Computed values

## HfZr2TiO8 (Pm), neutral H interstitial, 24-atom cell, from the pure elements
PBEsol results
formation energy: 0.99 eV